Simulation summary

| formula | symmetry | system | functional | remark | Fermi-contact hyperfine coupling a for silicon-29 [MHz] | anisotropic ²⁹Si hyperfine constant b (A∥ = a + 2b) [MHz] |
|---|---|---|---|---|---|---|
| diamond cubic silicon | Fd3̄m | Te(Si)–Te(Si) complex, charge +1, spin 1/2, about C3v symmetry, nucleus: Si with 3 Si at 2.33 to 2.35 Å and 1 Te at 2.57 Å, 4.88 Å from the atom with the most spin, mean of 3 alike | HSE06 hybrid DFT | probably depends on the cell's size; the isotropic part lacks core polarization | -1.91 | -0.81 |
| 4H-silicon carbide | P6₃mc | defect pair of a substitutional Mg impurity at the Si site and a substitutional vanadium impurity at the Si site, 4H polytype, charge 0, spin 1/2, on the hexagonal site of Si and the quasi-cubic site of Si, about C1 symmetry, nucleus: Si with 4 C at 1.85 to 1.89 Å, 1.85 Å from the atom with the most spin, the lower in isotropic coupling's size of 2 such | r2SCAN on HSE06 geometries | the isotropic part lacks core polarization | 22.5 | 0.44 |